Calculated properties

Q: What does rev-vdW-DF2 give for Ta(HN(CH3)2)(N(CH3)2)(NH2) adsorbed on N-terminated ε-TaN(10-11)?
A: The net atoms-in-molecules (AIM) charge of the adsorbate is 0.09 e, the adsorption-induced work function change at a coverage of one adsorbate per 1.12 nm² is -1.44 eV and the top harmonic vibrational frequency of the adsorbed species is 3386 cm⁻¹.

Task: estimate the r2SCAN result for polar o-Hf0.5Zr0.5O2 with 6.25% of the cations replaced by Y and 1.56% of the O sites left vacant as compensation ((001) film, in-plane biaxial strain -1%, a single quasi-random Hf15Zr15Y2O63 configuration, best (lowest) unconstrained path found for reversing P in 32 f.u.) (remark: not checked against measurements).
Answer: energy barrier to polarisation reversal, ΔEb 31.5 meV per formula unit

Task: estimate the PBE0-D3(BJ)//ωB97X-D3(BJ) result for the gas-phase abstraction Ru(cymene)(chd) + OH → Ru(cyclo[C(C(CH3)2)CHCHC(CH3)CHCH])(chd) + H2O (chd: 1,3-cyclohexadiene, cymene: p-cymene) (remark: the same calculation in ωB97M-V missed its lab check on activation energies).
Answer: doublet TS enthalpy relative to isolated reactants (T = 298 K) -56.9 kJ/mol

Task: estimate the PBE0-D3(BJ) result for the gas-phase reaction CuCl(CO) → CuCl + CO.
Answer: interatomic distance from copper to the carbon atom of the leaving ligand in the reactant 1.782 Å, total WMBO to the leaving ligand 0.65, relaxed force constant of the cleaved bond, before cleavage 256 N/m, sum of Bader atomic charges over the leaving ligand in the reactant -0.02 e and bond snapping energy (electronic, unrelaxed fragments) 182 kJ/mol

Q: What does PBE0-D3(BJ)//ωB97X-D3(BJ) give for gaseous SnH2(thf) (name: dihydrido(tetrahydrofuran)tin) (remark: not checked against measurements)?
A: The vertical ionization energy is 7.61 eV, the adiabatic ionization energy (cation is a weakly bound complex of fragments) is 6.65 eV, the AEA to a weakly bound anionic complex of fragments is 0.84 eV and the VDE of the anion (dissociated into weakly bound fragments) is 1.46 eV.

Task: estimate the RPBE-D3//r2SCAN+rVV10 result for Hf(NEtMe)4 adsorbed on β-Si3N4(0001) with 6.0 F and 6.0 NH per nm² (non-dissociative adsorption, θ = 0.67 nm⁻²) (remark: not checked against measurements).
Answer: E_ads (negative for stable adsorption) -0.72 eV

Q: What does r2SCAN-D4//ωB97X-D3(BJ) give for the dipolar dissociation (DD) channel e⁻ + SbOBr3 → O⁻ + [SbBr3]⁺ + e⁻ (gas phase) (remark: not checked against measurements)?
A: The 0 K thermochemical limit for the reaction is 10.55 eV.

Task: estimate the r2SCAN+rVV10 result for the reaction HfCl2* + F* + HCl(g) → HfCl3* + HF(g) at a top Hf atom (originally bonded to already come out onto the surface, 6.3 Å from its site, and has 6 F) on fluorinated monoclinic HfO2(-111), with 18.3 F per nm² (in a rebuilt form of the surface, 1.31 nm² cell) (remark: not checked against measurements; the surface has many rebuilt forms, and lower ones may exist; the surface is metastable, as it has a lower form).
Answer: ΔE_uptake of the ligand 0.26 eV

Q: What does r2SCAN+rVV10 give for a slab model of the orthorhombic Pca21 ZrO2 (111) surface (free-standing, 5 cation layers) (polar direction c, N-for-O substitution on the positive side and F-for-O on the negative side, each at 1 per 46 Å²) (remark: not checked against measurements; rough)?
A: The triplet energy relative to the singlet is 4.3 eV.

Q: What does LAK ΔSCF on r2SCAN geometries give for an O atom (bonded to 3 Al at 1.77 to 1.90 Å; 2.4 Å from the defect's centre; 4.1 Å into the amorphous Al2O3 from the electrode's outer plane) at an O vacancy (3.8 Å into the amorphous Al2O3 from the electrode's outer plane) in a stack of amorphous Al2O3 sandwiched between TiN(001) electrodes with 5.2 additional O atoms/nm² (remark: atoms' shifts narrowly missed their lab check; one small model of the interface; the stack has a lower, rebuilt form)?
A: The ΔBE (O 1s, same atom, with defect minus without) is 0.71 eV.

Task: estimate the PBE0-D3(BJ)//ωB97X-D3(BJ) result for the gas-phase dissociation SnCl2(thf) → SnCl(thf) + Cl (thf: tetrahydrofuran) (remark: not checked against measurements).
Answer: bond strength (BDE, 0 K) 4.10 eV

Q: What does PBE0-D3(BJ)//ωB97X-D3(BJ) give for the gas-phase dissociative electron attachment e⁻ + V(O)Me3 → V(O)Me2⁻ + CH3 (remark: not checked against measurements)?
A: The 0 K thermochemical limit for the reaction is 0.77 eV.

Task: estimate the r2SCAN result for the (314) twin boundary in C11b WSi2 (remark: not checked against measurements).
Answer: GB energy 2.15 J/m^2 and excess volume per area, ΔV/A 0.24 Å

Q: What does rev-vdW-DF2 give for the reaction SiHF2* → SiF2* + H* on Ir(211) (remark: this method missed its lab check; the saddle is mainly another motion than the bond's breaking)?
A: The Ea from the adsorbed reactant is 0.04 eV.

Q: What does HSE06 (relaxed in HSE06) give for a defect of charge +2 consisting of holes self-trapped as a peroxide in an amorphous oxide of indium, gallium and zinc in the atomic ratio 4:1:1 (in a few-Å radius around an O site at the VB edge (original nearest neighbors Zn 1.92 Å, Zn 1.92 Å, In 2.04 Å), EF at the CB edge, perfect film as reference) (remark: a learned potential made the glass; not checked against measurements, and a related check on crystals missed; one site in one model)?
A: The formation energy in charge state +2 is 2.60 eV.

Task: estimate the r2SCAN+rVV10//rev-vdW-DF2 result for *CH3CH2OH → *CH2CH2OH + *H on Mo(110) predosed with fluorine to 10.7 atoms nm⁻² (surface cell area 1.12 nm²) (remark: not checked against measurements; the layer has a lower arrangement that the search missed).
Answer: ΔEr (each adsorbed species calculated separately) -0.12 eV

Q: What does scalar-relativistic ωB97M-V give for a pair of neutral Na and Cd atoms in vacuum (pair energy minus the sum of the isolated-atom energies, lowest state found) (remark: not checked against measurements)?
A: The V(r = 0.2 Å) is 9633.5 eV, the V(r = 0.25 Å) is 5919.4 eV, the V(r = 0.3 Å) is 3890.9 eV, the V(r = 0.35 Å) is 2709.4 eV, the V(r = 0.4 Å) is 1948.0 eV and the V(r = 0.45 Å) is 1410.4 eV.

Q: What does CCSD(T)-corrected RPA+rSE//r2SCAN+rVV10 give for SiH4 on 1 ML H-capped 4H-SiC(000-1) (one H atop each top C) (non-dissociative adsorption, θ = 1.02 nm⁻²) (remark: not checked against measurements)?
A: The E_ads (negative for stable adsorption) is -0.15 eV.

Task: estimate the HSE06 result for Cd on La's site in hexagonal La2O3 (space group P-3m1) (remark: a further charge may be stable; not checked against measurements).
Answer: lowest stable defect charge state -3 e

Q: What does LDA give for a parallel bilayer of PtSe2 on SnS2 in AbC CaB stacking (atomic planes listed from the bottom, A/B/C for anions, layers strained to share one in-plane unit cell) (remark: not checked against measurements)?
A: The relative energy with respect to AbC AbC stacking is 105.78 meV per unit cell, the interlayer separation measured between the facing planes of atoms is 3.655 Å and the electrostatic potential difference (vacuum above minus vacuum below) is -48.5 mV.

Q: What does PBE0-D3(BJ) give for gaseous GaEt3(PMe3)?
A: The dipole moment μ is 4.52 D, the E_HOMO is -6.16 eV, the calculated E_LUMO − E_HOMO is 5.73 eV, the zero-point vibrational energy is 808.8 kJ/mol, the standard molar entropy S°_m(298 K) is 585 J/(mol K) and the harmonic wavenumber of the strongest infrared band is 3070 cm⁻¹.

Task: estimate the scalar-relativistic r2SCAN result for a pair of neutral Ga and Rb atoms in vacuum (lowest electronic state found, interaction energy divided by the bare nuclear Coulomb repulsion) (remark: not checked against measurements).
Answer: interatomic screening function at 0.6 Å separation 0.0379, interatomic screening function at 0.7 Å separation 0.0245, interatomic screening function at 0.8 Å separation 0.0163, interatomic screening function at 0.9 Å separation 0.0113, interatomic screening function at 1 Å separation 0.00814 and interatomic screening function at 1.1 Å separation 0.00597

Q: What does r2SCAN+SOC give for YCd3 (space group Fm-3m) (r2SCAN structure)?
A: The average Fermi velocity is 9.17 ×10⁵ m/s.

Task: estimate the transition-state theory on optB88-vdW//r2SCAN+rVV10 result for the reaction Mo(CO)6 → Mo(CO)5* + CO at a full inhibitor layer of ethanol (bound by EtOH + OH* → C2H5O* + H2O; 5.4 per nm²) on amorphous Al2O3 surface bearing 7.2 OH groups per nm² (1.11 nm² supercell, gas pressure 10 Pa) (remark: not checked against measurements; a higher saddle may lie on the way; a surface atom is drawn up, over an unknown barrier; an unconfirmed saddle; one patch of a glass that a learned potential made; the slab has a lower form; with estimated vibrations).
Answer: log10 of the site-normalized net reaction rate in s⁻¹ at 150 °C, with competing channels neglected -25.7, log10 of the site-normalized net reaction rate in s⁻¹ at 250 °C, with competing channels neglected -20.9 and log10 of the site-normalized net reaction rate in s⁻¹ at 350 °C, with competing channels neglected -17.5